## pseudowollastonite-type SrGeO3
r2SCAN with independent particles and HSE06's gap, at 589 nm results
refractive-index anisotropy Δn at 589 nm (when below the direct energy gap): 0.076
refractive index n at 589 nm (below the direct band gap): 1.70

## Ba2Mg3H10 in C2/m
r2SCAN with independent particles and HSE06's gap, at 589 nm results
refractive-index anisotropy Δn at 589 nm (when below the direct energy gap): 0.018
refractive index n at 589 nm (below the direct band gap): 2.03